{"compound": "Pt(111) in contact with rock salt-structured KCl(110)", "method": "r²SCAN+rVV10", "interface spacing [angstrom]": 2.59}
{"compound": "loellingite FeAs2(010) with an orthorhombic Pt3Ge2(101) overlayer", "method": "r²SCAN+rVV10 with HSE06 band edges", "remark": "this method failed a lab check: a barrier's change between two metals on one substrate", "electron barrier height [eV]": 0.385, "hole barrier height [eV]": 0.939}
{"compound": "film of tetragonal FeF2(110) on wurtzite-stannite Cu2HgSiS4(110)", "method": "r²SCAN+rVV10", "ideal work of separation (W_sep) [J/m^2]": 0.473, "shortest interfacial contact distance [angstrom]": 2.10, "interface dipole [eV]": -0.134}
{"compound": "monoclinic HfO2(10-1)/orthorhombic MgGeN2(100) heterointerface", "method": "r²SCAN+rVV10 with HSE06 band edges", "ΔEv (film relative to the substrate) [eV]": -0.855, "ΔEc (film relative to the substrate) [eV]": 0.644}
{"compound": "monolayer CH stacked on monolayer phosphorene", "method": "HSE06 with r²SCAN's spin-orbit shift", "calculated band gap Eg of the bottom layer [eV]": 1.55, "calculated band gap Eg of the top layer [eV]": 4.32}
{"compound": "In0.0625Ga0.9375As0.6875Sb0.3125/AlAs0.75Sb0.25 on AlAs0.9375P0.0625(110)", "method": "HSE06+SOC", "ΔEc (second layer relative to the first layer) [eV]": -0.137, "ΔEv (first layer relative to the second layer) [eV]": 0.572, "calculated band gap Eg of the first layer [eV]": 0.834, "calculated band gap Eg of the second layer [eV]": 1.27}
{"compound": "InSe(0001) [P6_3/mmc] with a MgCu2-type YPt2(111) overlayer", "method": "r²SCAN+rVV10 with HSE06 band edges", "remark": "this method failed a lab check: a barrier's change between two metals on one substrate", "electron barrier height [eV]": 0.706, "hole barrier height [eV]": 0.416}
{"compound": "P63/mmc Sr(0001) on Fm-3m KCl(100)", "method": "r²SCAN+rVV10 with HSE06 band edges", "remark": "this method failed a lab check: a barrier's change between two metals on one substrate", "electron barrier height [eV]": 0.724, "hole barrier height [eV]": 5.87}